First-principles data

Compound  Symmetry  Theory  Bulk elastic modulus [GPa]
MgInAsTe  Pmn21  r2SCAN+rVV10  47
MgAl2SnN4  #7  r²SCAN  170
AlZrTaO6  #150  r²SCAN  227
La6Zr3N10  C2/m  r²SCAN  128
Hf2TaW3  #166  r²SCAN  216
SrLaNiCuGe2N2  #25  GGA-PBEsol  114
Re7OsAl8Si8  #107  r²SCAN  224
Hf2InB2  #187  r²SCAN  157
Zr2Pd2N  #164  r²SCAN  159
orthorhombic InS  Pnnm  GGA-PBEsol  33
Pd2PtAl6  #156  r²SCAN  115
TbIrGa  #62  r²SCAN  134